First-principles data

WC-type NbN in P-6m2 by GGA-PBEsol -> DOS near E_F (about ±0.2 eV) 0.124 states/eV per atom
hexagonal CuCaP in P6_3/mmc, -0.5% (0001) biaxial strain by optB88-vdW -> DOS near E_F (about ±0.2 eV) 0.155 states/eV per atom
W3GeSi5 in Fmm2, at 8 GPa by GGA-PBEsol -> DOS near E_F (about ±0.2 eV) 0.086 states/eV per atom
trigonal WZrC in P3m1 by GGA-PBEsol -> DOS near E_F (about ±0.2 eV) 0.576 states/eV per atom, average band velocity magnitude at E_F 2.134 10⁵ m/s, Voigt–Reuss–Hill shear modulus 67.31 GPa, VRH Young's modulus 184.1 GPa, single-crystal elastic constant C11 397.2 GPa, single-crystal elastic constant C12 157.1 GPa
rhombohedral Cd3GeS4 in R3m by MS2 -> DOS near E_F (about ±0.2 eV) 0.078 states/eV per atom
tetragonal In2Zr3Ba3N2 in P-4m2 by GGA-PBEsol (remark: doubtful) -> DOS near E_F (about ±0.2 eV) 0.732 states/eV per atom
MoReC2S2 in P2/m by GGA-PBE -> DOS near E_F (about ±0.2 eV) 0.393 states/eV per atom
hexagonal ReMoS4 in P-6m2 by WC -> DOS near E_F (about ±0.2 eV) 0.565 states/eV per atom
orthorhombic NiPdCoFe in Pmmm by r²SCAN -> DOS near E_F (about ±0.2 eV) 0.445 states/eV per atom, average band velocity magnitude at E_F 4.802 10⁵ m/s, spin polarisation in the vicinity of the Fermi level -37.30 %, maximum local spin moment 3.112 μB
monoclinic Zr5Te2Se2 in C2/m, +2% (100) biaxial strain by GGA-PBEsol -> DOS near E_F (about ±0.2 eV) 0.576 states/eV per atom
monoclinic CoFe2Mn in C2/m, uniaxial strain ε = -1.2% along [100] by GGA-PBE -> DOS near E_F (about ±0.2 eV) 1.016 states/eV per atom, spin polarisation in the vicinity of the Fermi level 33.52 %, maximum local spin moment 2.418 μB, energy difference ΔE with respect to the unstrained lattice 1.344 meV/atom, uniaxial stress (+ tensile, − compressive) -3.293 GPa
tetragonal Ni2Pt3Co2Mn in P4mm by RPBE -> DOS near E_F (about ±0.2 eV) 1.289 states/eV per atom, spin polarisation in the vicinity of the Fermi level -58.15 %, maximum local spin moment 3.502 μB
rhombohedral GaSbTe3 in R3m by r2SCAN+rVV10 -> DOS near E_F (about ±0.2 eV) 0.271 states/eV per atom
NiRu in R-3m by GGA-PBEsol -> DOS near E_F (about ±0.2 eV) 1.309 states/eV per atom, average band velocity magnitude at E_F 3.715 10⁵ m/s
trigonal NiPtFe in P3m1, -0.5% (0001) biaxial strain by WC -> DOS near E_F (about ±0.2 eV) 0.873 states/eV per atom, average band velocity magnitude at E_F 4.028 10⁵ m/s, spin polarisation in the vicinity of the Fermi level -57.13 %, maximum local spin moment 2.820 μB
Mn3Ni3AsP2 in P-6, -1.2% biaxial strain in the (0001) plane by rev-vdW-DF2 -> DOS near E_F (about ±0.2 eV) 0.586 states/eV per atom, spin polarisation in the vicinity of the Fermi level -60.36 %, maximum local spin moment 2.258 μB
hexagonal AlMn2As3 in P-6m2, at 3 GPa by r²SCAN -> DOS near E_F (about ±0.2 eV) 0.363 states/eV per atom, spin polarisation in the vicinity of the Fermi level 21.72 %, maximum local spin moment 3.388 μB
tetragonal VLi2Se2 in P-4m2, [001]–[100] shear strain: +4.5% by GGA-PBEsol -> DOS near E_F (about ±0.2 eV) 0.457 states/eV per atom, spin polarisation in the vicinity of the Fermi level 94.34 %, maximum local spin moment 2.482 μB, energy difference ΔE with respect to the unstrained lattice 0.842 meV/atom, shear stress 0.295 GPa
orthorhombic MoW2Ta2 in Fmm2, uniaxial strain ε = -2.4% along [001] by GGA-PBE -> DOS near E_F (about ±0.2 eV) 0.544 states/eV per atom
rhombohedral In2Ni3 in R-3m, [11-20]–[1-100] shear strain: +1.2% by GGA-PBE -> DOS near E_F (about ±0.2 eV) 0.506 states/eV per atom, energy difference ΔE with respect to the unstrained lattice 0.351 meV/atom, shear stress 0.602 GPa
tetragonal AlPd3Ti2Cl2 in I-4m2 by PBE+D3(BJ) -> DOS near E_F (about ±0.2 eV) 0.644 states/eV per atom
monoclinic WTaS2Te2 in Cm, uniaxially strained by +3% along [010], zero transverse strain by optB88-vdW -> DOS near E_F (about ±0.2 eV) 0.597 states/eV per atom
monoclinic IrTi2HfSi4 in Pm by SCAN -> DOS near E_F (about ±0.2 eV) 0.460 states/eV per atom
tetragonal MoGeSi in I4mm by GGA-PBE (remark: doubtful) -> DOS near E_F (about ±0.2 eV) 0.122 states/eV per atom
cubic Si7C in P-43m, uniaxial strain ε = +3% along [001] by GFN1-xTB (tight binding) -> DOS near E_F (about ±0.2 eV) 0.152 states/eV per atom, energy difference ΔE with respect to the unstrained lattice 5.475 meV/atom, uniaxial stress (+ tensile, − compressive) 3.056 GPa
CaF2-type NiSi2, uniaxially strained by -2.25% along [110], zero transverse strain by GGA-PBEsol -> DOS near E_F (about ±0.2 eV) 0.297 states/eV per atom, average band velocity magnitude at E_F 6.282 10⁵ m/s, energy difference ΔE with respect to the unstrained lattice 5.407 meV/atom, uniaxial stress (+ tensile, − compressive) -6.017 GPa
tetragonal ScSrB4C4 in P4/m, uniaxially strained by -3% along [110], zero transverse strain by r²SCAN -> DOS near E_F (about ±0.2 eV) 0.097 states/eV per atom
CuS, 2D form by GGA-PBEsol -> DOS near E_F (about ±0.2 eV) 1.046 states/eV per atom, average two-dimensional elastic modulus E_2D 29.30 N/m
hcp Ta in P63/mmc by r²SCAN -> DOS near E_F (about ±0.2 eV) 1.228 states/eV per atom
rhombohedral SnSiGe2 in R3m, +1% (0001) biaxial strain by DFT-LDA -> DOS near E_F (about ±0.2 eV) 0.031 states/eV per atom, energy difference ΔE with respect to the unstrained lattice 2.281 meV/atom, mean in-plane stress σ_∥ (positive = tensile) 1.499 GPa
monoclinic Al5In2 in C2/m, +1% (100) biaxial strain by DFT-LDA -> DOS near E_F (about ±0.2 eV) 0.386 states/eV per atom, energy difference ΔE with respect to the unstrained lattice 0.694 meV/atom, mean in-plane stress σ_∥ (positive = tensile) 0.746 GPa
θ-TaN in P-6m2, -3% (0001) biaxial strain by optB88-vdW -> DOS near E_F (about ±0.2 eV) 0.031 states/eV per atom, energy difference ΔE with respect to the unstrained lattice 52.07 meV/atom, mean in-plane stress σ_∥ (positive = tensile) -26.57 GPa